First-principles data

DFT (r2SCAN) run on RhSi [Pnma], Ar at an interstitial site, another low-energy configuration, substitutional Ar on the Si sublattice with the ejected Si left off-lattice, Ar with 6 Rh and 1 Si neighbors and 0.51 Å from the closest Si site of the perfect crystal (remark: not checked against measurements; the small cell strains the interstitial, raising its energy) finished: ZPE-uncorrected site energy measured from the r2SCAN-preferred argon site (coordination of 4 Rh and 3 Si, host silicon displaced off the lattice sites) = 0.13 eV
RPBE on rescaled r2SCAN geometries run on TiSi [Pnma], interstitial P, another low site, P next to 4 Ti and 2 Si, 1.85 Å from the nearest ideal Ti site (remark: not checked against measurements) finished: energy above the r2SCAN ground-state configuration (P coordinated by 4 Ti and 4 Si, ZPE not included) = 0.17 eV
r2SCAN+rVV10 on rescaled r2SCAN geometries run on ZrSi2 [Cmcm], P at an interstitial site, other low-lying configuration, P substitutes for a kicked-out Si, 3 Si and 4 Zr nearest neighbours, Si sublattice distorted, 0.36 Å off nearest ideal Si site (remark: not checked against measurements) finished: energy relative to r2SCAN's most stable site (P next to 3 Si and 4 Zr, host Si displaced off the lattice sites), without zero-point energy = 0.08 eV
r2SCAN+rVV10 on rescaled r2SCAN geometries run on TiSi2 [Cmcm], P at an interstitial site, other low-lying configuration, P substitutes for a kicked-out Si, 3 Si and 4 Ti nearest neighbours, Si sublattice distorted, 0.35 Å off nearest ideal Si site (remark: not checked against measurements; the lowest interstitial has a host atom off its site, which may take a high barrier to reach) finished: energy relative to r2SCAN's most stable site (P next to 2 Si and 6 Ti, host Si displaced off the lattice sites), without zero-point energy = 0.13 eV
RPBE on rescaled r2SCAN geometries run on TiAlN2 [I4_1/amd], S at an interstitial site, non-ground-state site, S occupying an N site and displacing that N, CN 3 Al / 3 Ti / 3 N, host N off lattice sites, d = 0.07 Å to nearest ideal N site (remark: not checked against measurements; the small cell strains the interstitial, raising its energy) finished: site energy relative to the r2SCAN ground-state site (S with 3 Al, 3 Ti, 2 N neighbours, host N off lattice sites), no zero-point correction = 0.10 eV
PBEsol on rescaled r2SCAN geometries run on Pd [Fm-3m], Ar at an interstitial site, alternative low-energy site, Ar coordinated by 6 Pd, host Pd displaced off lattice sites, 1.38 Å from the nearest ideal Pd site (remark: not checked against measurements; run without spin, though r2SCAN would give the crystal moments; the small cell strains the interstitial, raising its energy) finished: relative energy above the r2SCAN lowest-energy site, where Ar has 13 Pd nearest neighbors and host Pd atoms are relaxed off their lattice sites, no ZPE = -0.18 eV
PBEsol on rescaled r2SCAN geometries run on Ta2N [P-31m], C at an interstitial site, another low site, C next to 6 Ta, host N displaced off the lattice sites, 2.14 Å from the nearest ideal Ta site (remark: not checked against measurements; the lowest interstitial has a host atom off its site, which may take a high barrier to reach) finished: energy relative to r2SCAN's most stable site (C next to 6 Ta, host N displaced off the lattice sites), without zero-point energy = 0.06 eV
PBEsol on rescaled r2SCAN geometries run on NiSi2 [Fm-3m], H at an interstitial site, other low-energy H position, CN = 1 (Ni), 1.57 Å to the nearest regular Ni lattice site (remark: not checked against measurements) finished: energy above the r2SCAN ground-state configuration (H coordinated by 8 Si and 6 Ni, ZPE not included) = 0.25 eV